## bulk Ge (Fd-3m) containing Zn_Ge defects at a site fraction of 1.56% (6.8×10²⁰ cm⁻³), periodic dopants in charge state q = 0, undoped lattice parameters from r2SCAN
r2SCAN results
average linear lattice strain if the cell were allowed to relax: -0.010 %
(Δa/a)/N_dopant: -0.15 Å^3

## surface reaction SiH₄_ad → SiH₃_ad + H_ad on Si-terminated MoSi₂(112) (tetragonal phase) in the presence of 16.9 coadsorbed F per nm², slab area 1.24 × 10⁻¹⁴ cm² per cell
harmonic transition-state theory on r²SCAN+rVV10//rev-vdW-DF2 results
remark: the same calculation in rev-vdW-DF2 missed its lab check on clean surfaces' barriers; the surface itself rearranges; the layer has a lower arrangement that the search missed; the layer rearranges into a higher form than its reference, and a lower one may exist; may include a further rebuilding of the surface
log10 k_f(200 °C) in s⁻¹: -6.0
log10 k_f(300 °C) in s⁻¹: -3.1
log10 k_f(400 °C) in s⁻¹: -1.0

## stack of MoS2, WS2 and WS2 (bottom to top) in AbA BcB CbC stacking, stacking listed bottom to top, anions in uppercase, layers strained to a common in-plane lattice constant
rev-vdW-DF2 results
remark: not checked against measurements; this method probably binds layers somewhat too strongly
interlayer binding energy per interface: 22.60 meV/Å²

## InGaZnO₄ (P2/m), O self-interstitial adjacent to an Al-on-Ga substitution, cation-ordered cell, M = 0 μB at charge +2, M = 1 μB at charge +1
HSE06 results
E(2+/1+) - E_VBM: 0.44 eV
E_CBM - E(2+/1+): 2.58 eV

## rutile SnO₂, Zn-on-Sn substitution adjacent to an Al-on-Sn substitution, ground-state structure at each charge state q
r2SCAN results
remark: the supercell may bias an open shell's anisotropy; not checked against measurements
lowest principal elastic dipole moment at charge -2 and E_F = E_v (positive sign: defect expands the lattice): -12.5 eV
middle eigenvalue of the elastic dipole tensor, charge state -2, E_F at the valence band maximum (positive for lattice expansion): -7.4 eV
largest principal value of the elastic dipole tensor in charge state -2 with the Fermi level at the VBM (positive for lattice expansion): -4.2 eV

## w-AlN, H interstitial adjacent to a Sc-on-Al substitution, spin-polarized, total moment 0 μB at charge state +1 and 1 μB at charge state 0, not the lowest-energy structure but a metastable one at charge state +1
DD-r²SCAN + one-dimensional multiphonon theory with HSE06 coupling results
remark: one charge is never the lowest (negative U); the carrier moves to other atoms on the way, and a lower barrier may exist; one vibration describes it poorly; other routes probably dominate; such values missed their lab check badly, and real capture can be far faster
σ_n (direct multiphonon, 300 K, q = +1): 3.1e-19 cm²

## wet-etch step in which OH⁻ breaks the Ge-Ge bond of GeH-Ge at a corner of a ten-atom germanium cluster terminated by H (cluster model of the (111) Ge face), in aqueous solution, 3 additional explicit water molecules, 1 M etchant, direct pathway without adduct formation
B3LYP-D4/C-PCM results
remark: this method missed its lab check; ωB97M-V's barriers for Ge and SiGe are far above those from measured etch rates
increase in Gibbs energy at 25 °C across the pair of points setting the barrier in ωB97M-V: 128.3 kJ mol⁻¹

## indium gallium oxide (amorphous, 1 In per 5 Ga), Ga atom (bonded to 5 O; 3.77 Å from the defect) at an O vacancy (charge 0; the missing O was bonded to 1 In and 2 Ga; nearest metals Ga at 1.5 Å, In at 1.8 Å, Ga at 2.3 Å, Ga at 3.2 Å and Ga at 3.4 Å)
r2SCAN results
remark: not checked against measurements; a learned potential made the glass; with the core hole its sign may differ
initial-state Ga 1s core-level binding energy shift relative to the Ga average in the defect-free film: -0.21 eV
initial-state contribution to the Ga 1s binding energy shift, referenced to the same atom with no defect present: 0.03 eV

## gas-phase dissociation NbCl4(OSiMe3)⁺ → NbCl4⁺ + OSiMe3
ωB97M-V//ωB97X-D3(BJ) results
remark: not checked against measurements
dissociation energy at 0 K: 2.41 eV

## BOC(CH₃)(CHC(CH₃)(O))_ad → acac_ad + B_ad on iridium (100), acac: acetylacetonate
r²SCAN+rVV10//rev-vdW-DF2 results
remark: not checked against measurements
reaction energy for separately adsorbed reactants and products: 0.05 eV

## O interstitial (O_i) near the interface, o-Hf₀.₅Zr₀.₅O₂(100) on a-Al₂O₃, 4.4 Å from interface 1 in a-Al₂O₃, bonded to 3 Al for q = 0 and to 3 Al for q = -2
r2SCAN results
remark: one site in one model; a metastable level in HSE06; the defect moves or rebonds away from this site; a charge may be bound only by the small cell; its depth differs with its charge; the same calculation in HSE06 missed its lab check
E(0/-1) − E_v, orthorhombic Hf₀.₅Zr₀.₅O₂: 1.98 eV

## the reaction Ta(CH2)(CH3)* → Ta(CH3)* + CH2* on N-terminated ε-TaN(10-11)
rev-vdW-DF2 results
remark: this method puts whole depositions too far uphill
reaction energy for separately adsorbed reactants and products: 0.24 eV

## In-Ga-Zn oxide (amorphous, 3:2:1 metal atomic ratio), O atom (neighbours Ga at 1.93 Å (which has 4 O), In at 2.18 Å (6 O), In at 2.26 Å (4 O), In at 2.27 Å (6 O); 2.56 Å from the defect) at an O vacancy (charge 0; the missing O was bonded to 2 In and 1 Ga; nearest metals In at 1.5 Å, In at 1.8 Å, Ga at 2.2 Å, In at 3.6 Å and Ga at 3.7 Å), 1 eV broadening applied, energy calibrant: measured ZnO peak
r²SCAN with half a core hole results
remark: not checked against measurements; a learned potential made the glass; the structure isn't a minimum in HSE06
O K-edge XANES peak height (absolute cross section, peak 1 of 2): 0.93 Mb
absolute height of the 2nd of 2 peaks in the oxygen K-edge absorption spectrum: 1.09 Mb

## rhombohedral perovskite LaAlO₃, Sr-on-La substitution adjacent to a Sr-on-La substitution, charge state 0
r2SCAN results
remark: such values missed their lab check, which had only other elements
initial-state Al 2p core-level shift ΔE_B with respect to the perfect crystal for the atom at 2.8 Å from the defect centre: 0.21 eV

## inward diffusion of O at the Co/Si-terminated CoSi2(110) surface, the most weakly bound atom of an adsorbed layer of 9.9 O atoms/nm² (8 per cell), with the others left on the surface, from its most stable site on the surface to that up to 2.15 Å deep
r²SCAN+rVV10 on rescaled rev-vdW-DF2 geometries results
remark: not checked against measurements; the saddle leads to a state with a displaced host atom; not the effective barrier, as the route passes a lower minimum that would trap the atom
saddle-point energy relative to the initial site, ZPE not included: 2.09 eV

## bare (110) surface of rutile TiO₂, ligand transfer O* + MoF6 → O-MoF5* + F*, which hands F to a top Ti atom (originally bonded to 5 O), periodic surface cell, 1.15 nm² in area
r²SCAN+rVV10 results
remark: not checked against measurements; its electronic state is in doubt; sensitive to the slab's thickness
adsorption energy of the unreacted molecule (negative = exothermic): -0.83 eV

## aqueous-phase scission of the Si-O linkage by F⁻ in the Si(CH₃)F₂-OSiH₃ cluster representing a low-κ organosilicate dielectric, with 3 extra explicit water molecules and 1 M etchant, via an associative route
PBE0-D3(BJ)/SMD//B3LYP-D4 results
remark: this method missed its lab check; no saddle was found, so a constrained structure stands in for it
ΔG of TS2 vs. separated reactants (Si–O cleavage, 25 °C): 75.5 kJ mol⁻¹

## Cd single atom on defective free-standing 1H-MoTe₂ monolayer with one missing Mo atom
HSE06+rVV10 on r²SCAN+rVV10 geometries results
remark: the same calculation in r2SCAN+rVV10 missed its lab check
−ΔE_ads at the most stable site, relative to the free atom: 2.02 eV
transition-state energy for penetration relative to the free atom: -0.19 eV
relative energy of the deepest site (zero: adatom on pristine sheet): -1.74 eV
transition-state energy for passing through the sheet, relative to an adatom on the pristine sheet: 0.09 eV

## gaseous NbOCl3, name: trichlorooxoniobium
G0W0@ωB97X-D3(BJ)//ωB97X-D3(BJ) results
remark: not checked against measurements
binding energy of occupied level 7, counted from the highest, with levels of like energy grouped: 14.4 eV
binding energy of occupied level 8, counted from the highest, with levels of like energy grouped: 14.5 eV
binding energy of occupied level 9, counted from the highest, with levels of like energy grouped: 25.2 eV
binding energy of occupied level 10, counted from the highest, with levels of like energy grouped: 28.2 eV

## ligand redistribution Sn(CH₃)Cl₃(g) + Al(CH₃)₃(g) → Sn(CH₃)₂Cl₂(g) + Al(CH₃)₂Cl(g)
transition-state theory with Eckart tunneling on PBE0-D3(BJ)//ωB97X-D3(BJ) results
remark: not checked against measurements; overstated, as the saddle lies below the reactants
log10 of the bimolecular rate constant in cm³/(molecule·s) at 100 °C (high-pressure limit): -15.7
log10 of the bimolecular rate constant in cm³/(molecule·s) at 200 °C (high-pressure limit): -15.6
log10 of the bimolecular rate constant in cm³/(molecule·s) at 300 °C (high-pressure limit): -15.5
log10 of the bimolecular rate constant in cm³/(molecule·s) at 400 °C (high-pressure limit): -15.4

## gaseous Ir(SiH3)(CO)4, name: tetracarbonyl(silyl)iridium
binary-encounter-Bethe (BEB) theory on G0W0 levels//ωB97X-D3(BJ) results
remark: not checked against measurements
electron-impact total ionization cross section (TICS) at 70 eV: 21.8 Å²
electron-impact total ionization cross section (TICS) at 100 eV: 21.7 Å²
electron-impact total ionization cross section (TICS) at 200 eV: 17.9 Å²
electron-impact total ionization cross section (TICS) at 500 eV: 10.9 Å²
electron-impact total ionization cross section (TICS) at 1000 eV: 6.69 Å²

## 4H-SiC, vanadium-on-Si substitution adjacent to a Be-on-Si substitution, 4H polytype, charge -1, on the Si site with 4 C at 1.88 to 1.89 Å and the Si site with 4 C at 1.89 to 1.90 Å, atom: C with 1 V at 1.83 Å, 2 Si at 1.85 to 1.86 Å and 1 Be at 2.05 Å, 1.8 Å from the defect
PBEsol ΔSCF on r²SCAN geometries results
remark: such values missed their lab check
C 1s core-level shift relative to the same site in the perfect crystal: -0.88 eV
C 1s core-level binding energy shift relative to the average over C sites in the perfect crystal: -0.90 eV

## α-cristobalite SiO2(101) with 4.9 F per nm², etch step (*O)2SiF2 + CF3(g) → (*O)SiF2(CF3) + *O• (CF3• breaking the Si-O back bond, from the Si side; once the site has reacted with 1 HF), 1.63 nm² cell
r²SCAN+rVV10 results
equilibrium length of the product's new Si-C bond: 1.90 angstrom

## gallium zinc oxide (amorphous, 5 Ga per 1 Zn), O atom (bonded to 3 Ga; 2.65 Å from the defect) at an O vacancy holding one H (charge +1; as H on metal; the missing O was bonded to 3 Ga and 1 Zn; nearest metals Ga at 1.7 Å, Ga at 2.1 Å, Ga at 2.3 Å, Zn at 2.8 Å and Ga at 3.5 Å)
LAK on r²SCAN geometries results
remark: such values missed their lab check; a learned potential made the glass
NQCC C_Q for ¹⁷O: 5.50 MHz

## In-Ga-Zn oxide (amorphous, 4:2:3 metal atomic ratio), O atom (bonded to 1 Ga and 3 Zn; 2.71 Å from the defect) at an O vacancy holding one H (charge -1; as H on metal; the missing O was bonded to 2 In and 2 Zn; nearest metals In at 1.7 Å, In at 2.1 Å, Zn at 2.3 Å, Zn at 2.3 Å and In at 3.2 Å)
LAK on r²SCAN geometries results
remark: such values missed their lab check; a learned potential made the glass; metals trap two of the electrons, and in HSE06 such forms are almost never as stable as charge +1
NQCC C_Q for ¹⁷O: -1.56 MHz

## gallium zinc oxide (amorphous, 1 Ga per 2 Zn), O atom (neighbours Ga at 1.88 Å (which has 5 O), Zn at 1.97 Å (4 O), Zn at 1.98 Å (3 O), Zn at 1.98 Å (3 O); 2.61 Å from the defect) at an O vacancy (charge 0; the missing O was bonded to 1 Ga and 2 Zn; nearest metals Ga at 1.5 Å, Zn at 1.5 Å, Zn at 2.1 Å, Ga at 3.2 Å and Zn at 3.4 Å)
r2SCAN results
remark: not checked against measurements; a learned potential made the glass; with the core hole its sign may differ
initial-state O 1s core-level binding energy shift relative to the O average in the defect-free film: 0.06 eV
initial-state contribution to the O 1s binding energy shift, referenced to the same atom with no defect present: 0.37 eV

## beta-Si3N4 (P63/m), Bi on Si's site, charge -2, spin 1/2, about Cs symmetry, nucleus: Bi with 4 N at 2.17 to 2.55 Å, part of the defect and with the most spin
r²SCAN on HSE06 geometries results
remark: the isotropic part lacks core polarization
isotropic hyperfine constant a_iso of bismuth-209: -1891 MHz
anisotropic ²⁰⁹Bi hyperfine constant b (A∥ = a + 2b): 689 MHz

## amorphous In-Zn oxide (In:Zn = 1:3), O atom (of a hydroxyl; neighbours Zn at 1.91 Å (which has 4 O), In at 2.16 Å (5 O), In at 2.17 Å (6 O); H at 1.073 Å; 1.07 Å from the defect) at interstitial H (charge +1; as a hydroxyl; nearest metals Zn at 2.4 Å, Zn at 2.5 Å, In at 2.6 Å, In at 2.7 Å and In at 2.7 Å)
r2SCAN results
remark: such values missed their lab check; a learned potential made the glass
NQCC C_Q for ¹⁷O: 2.22 MHz
EFG asymmetry parameter η: 0.22

## gaseous ZrCl3(OPh), name: trichloro(phenoxo)zirconium
G0W0@ωB97X-D3(BJ)//ωB97X-D3(BJ) results
remark: not checked against measurements
binding energy of occupied level 7, counted from the highest, with levels of like energy grouped: 12.4 eV
binding energy of occupied level 8, counted from the highest, with levels of like energy grouped: 12.7 eV
binding energy of occupied level 9, counted from the highest, with levels of like energy grouped: 13.0 eV
binding energy of occupied level 10, counted from the highest, with levels of like energy grouped: 13.2 eV
binding energy of occupied level 11, counted from the highest, with levels of like energy grouped: 13.3 eV
binding energy of occupied level 12, counted from the highest, with levels of like energy grouped: 13.4 eV

## polar orthorhombic ZrO₂ (space group Pca2_1) with 3.12% of the cations replaced by Al and 3.12% by V, zero stress, one Zr₃₀AlVO₆₄ SQS supercell, coherent switching, oxygen moving across the cation planes, Pbcm pathway
HSE06 on r²SCAN+rVV10 geometries results
calculated band gap E_g (at the transition state): 3.12 eV

## the aqueous oxidation of the Si-Si bond of SiH2F-SiH3 (a cluster model of silicon) by peracetic acid with HF, 3 further explicit waters, etchant at 1 mol/L, its parts already together, multistep oxidation
PBE0-D3(BJ)/SMD//B3LYP-D4 results
remark: this method missed its lab check; the change with temperature is unreliable
log10 of the per-bond transition state theory rate in s⁻¹ at 80 °C with 1 M preformed etchant complex: 2.2

## alpha-Al₂O₃ (R-3c), Si-on-Al substitution adjacent to a N-on-O substitution, ground-state structure at each charge state q
HSE06 results
remark: the supercell may bias an open shell's anisotropy; not checked against measurements
ΔE_f (q = +1, E_F = E_VBM) at a hydrostatic volume change ΔV/V_0 = -1.5%: -8 meV
ΔE_f (q = +1, E_F = E_VBM) at a hydrostatic volume change ΔV/V_0 = +1.5%: 8 meV
ΔE_form (-2% biaxial strain, (001) plane, q = +1, E_F at VBM): 40 meV
ΔE_form (+2% biaxial strain, (001) plane, q = +1, E_F at VBM): 164 meV
strain-induced shift in formation energy for the lowest-energy defect orientation, uniaxial stress along [100], -1% strain, q = +1, E_F = E_VBM: -6 meV
strain-induced shift in formation energy for the lowest-energy defect orientation, uniaxial stress along [100], +1% strain, q = +1, E_F = E_VBM: 14 meV